Calculated properties

[Ru(SO₄)₂(OH)(H₂O)₃]²⁻ dissolved in water (octahedral, doublet, ligand bound by 2 sulfuryl O; ligand, in any protonation state: sulfate) was studied in B3LYP-D4/C-PCM with no outer waters, where its shortest bond length from Ru to the ligand's sulfuryl O equals 2.050 Å, its longest bond length from Ru to the ligand's sulfuryl O equals 2.091 Å, its bond distance between ruthenium and the hydroxyl oxygen equals 1.936 Å, its shortest Ru–OH2 bond length equals 2.092 Å and its max. ruthenium–water bond length r(Ru–Ow) equals 2.130 Å.